First-principles data

monoclinic hafnium oxide (space group P2$_{1}$/c), Li–N defect pair (Li$_{i}$–N$_{O}$), most stable configuration of each charge state
functional: r²SCAN
remark: the pair may not be bound; not checked against measurements
lowest eigenvalue of the elastic dipole tensor in charge state +2, with the Fermi level at the VBM (positive for lattice expansion): 2.5 eV
intermediate principal component of the defect elastic dipole in charge state +2, Fermi energy at the valence-band maximum, positive for a defect that expands the host: 11.2 eV
elastic dipole tensor, max. principal value (q = +2, E$_{F}$ at VBM, > 0 for expansion): 12.0 eV